DFT results

Cr2(SO4)3 (space group R-3)
functional: vdW-DF-cx
spin moment of chromium: 2.37 Bohr magnetons

melilite-type Sr2CdGe2OS6
functional: revPBE+D3
V/N: 23.6 A^3/atom

NaAlGe (space group P4/nmm)
functional: PBE+D3
calculated band gap: 0.00 eV

BaSO4 (space group Pnma)
functional: r2SCAN+D3
static dielectric constant: 10.3
lab value: static permittivity = 7.65 (barite, single crystal, principal axis 1)